Simulation summary

transition-state theory on optB88-vdW//r²SCAN+rVV10 predicts that (diisopropylamino)silane adsorbed on a full inhibitor layer of aniline (bound by aniline → C6H6N* + ½ H2; 1.9 per nm²) on bare Ru(0001) surface (cell footprint 1.57 nm², gas pressure set to 10 Pa) (remark: not checked against measurements; with estimated vibrations) has a log10 θ_mol,eq (fractional, non-reactive) at 250 °C of 0.0.
one-shot HSE06 on r²SCAN+rVV10 orbitals and geometries gives a free-standing ZrO2 slab (parent phase: cubic Fm-3m, orientation: (100), cation layers: 2) (clean surface, symmetry-constrained) (remark: not checked against measurements; keeps its phase only while its symmetry is held; the k-mesh can miss a band edge) a mean ionization potential (IP) of the top and bottom surfaces of 8.03 eV, a χ (mean of both faces) of 5.55 eV and a calculated band gap (counting any surface states) of 2.48 eV.
ωB97M-V/SMD//B3LYP-D4 with no outer waters predicts that aqueous [Cr(C6H4O2)(H2O)4]⁺ (octahedral, quartet, ligand bound by 2 phenolic O; ligand, in any protonation state: catecholate) has a HOMO eigenvalue of -7.617 eV, an energy of the lowest unoccupied molecular orbital (which may be diffuse) of 0.444 eV, a continuum solvation free energy ΔG_solv of -393.7 kJ mol⁻¹ and a dipole moment about the center of mass of 18.82 D.
HSE06 predicts that C on In's site in zinc-blende InP (space group F-43m) (remark: a charge may not be stable; this method missed its lab check) has a lowest value of q among the stable charge states of -1 e.
ωB97M-V/SMD//B3LYP-D4 gives the aqueous oxidation of the Si-Si bond of Si(OH)-Si at a corner of a ten-atom cage cut from silicon and capped with H, as on a (111) face (a cluster model of silicon) by H2O2 (stepwise oxidative pathway, 1 M etchant, 3 added explicit waters) (remark: this method missed its lab check) an activation free energy at 25 °C (largest rise from the reactants or any earlier minimum) of 92.4 kJ mol⁻¹, a common logarithm of the transition-state theory (TST) rate per bond per second in 1 molar etchant at 25 °C of -3.4 and a base-10 logarithm of the second-order rate constant per bond in L/(mol·s) from the Eyring equation at 25 °C and infinite dilution of -3.4.
PBEsol on r²SCAN geometries gives substitutional Cd on the Zn site at the (111) intrinsic stacking fault in ZnSe (space group No. 216) (in the q = 0 charge state) (remark: not checked against measurements) a segregation energy at the site closest to the fault plane (negative = bound) of -0.020 eV.
r²SCAN molecular dynamics predicts that a struck O lattice atom in HfO2 (monoclinic baddeleyite structure, axes a < b < c, β = 99°, bonded to 4 Hf, 192-atom cell at 0 K, kicked along [0.99 -1 -0.94], 71° from pointing at a bonded neighbour, on a line that passes 0.1 Å from the O atom 3.6 Å ahead, one trajectory after a recoil of 14.3 eV) (remark: may be off, as a trajectory didn't conserve energy well) has a PKA displacement at t = 313.74 fs of 3.16 Å, a PKA displacement at t = 467.49 fs of 3.57 Å and a PKA displacement at t = 703.73 fs of 3.68 Å.
optB88-vdW//r²SCAN+rVV10 gives the reaction [C5H4N]* + Ru(dmbd)(CO)3 → [C5H4N]Ru(dmbd)(CO)2* + CO (Ru(dmbd)(CO)3 = tricarbonyl(2,3-dimethylbutadiene)ruthenium) at a full inhibitor layer of pyridine (bound by pyridine → C5H4N* + ½ H2; 4.7 per nm²), less one molecule per cell, on bare Cu(111) surface (1.48 nm² periodic slab model) (remark: not checked against measurements; from a constrained structure, not a true saddle) an apparent barrier (transition state vs. separated reactants) of 2.74 eV and an ETS − EIS, with the adsorbed state as initial state (IS) of 3.83 eV.
r²SCAN on r²SCAN+rVV10 geometries gives the 8-cation-layer free-standing (100) slab of NaCl-type MgO (Fm-3m) (2×2 in-plane cell, uptake of 4 H2O per face per 35 Å²) (remark: not checked against measurements; sensitive to the arrangement of H) an absolute difference in E_vac between the top and bottom surfaces of 0.00 eV.
PBEsol on HSE06 geometries gives a C–N defect pair (C_i–N_i) in 4H-SiC (4H stacking, Q = 0, electron spin 1/2, roughly C1 defect geometry) (remark: this charge is never the stable one) an integrated spin density summed over all C sites of 0.72 electrons, an integrated spin density summed over all N sites of 0.02 electrons and an integrated spin density summed over all Si sites of 0.26 electrons.
r²SCAN+rVV10 predicts that a C atom (in C4F3; bonded to F and 2 C, and to Ru of the surface) of reacted hexafluorobutadiene (split into 3 × F (on Al and Ru) and C4F3 (on Al and Ru)) on bare (110) face of RuAl (surface coverage 1.00 nm⁻²) (remark: other products may be lower) has a d(C–F) of 1.34 Å, a shortest C-C bond distance of 1.40 Å, a length of the longest carbon–carbon bond of 1.43 Å, an interatomic distance of the C-Ru bond (adsorbate to substrate) of 2.16 Å and a vertical position with respect to the top non-H surface atom prior to adsorption of 2.2 Å.
r²SCAN on HSE06 geometries predicts that a C–N defect pair (C_Si–N_O) in alpha-quartz SiO2 (space group No. 154) (charge 0, spin 1/2, about C1 symmetry, nucleus: C with 3 O at 1.39 Å and 1 N at 1.43 Å, part of the defect, 1.43 Å from the atom with the most spin) has a Voronoi spin population of the atom of -0.011 electrons.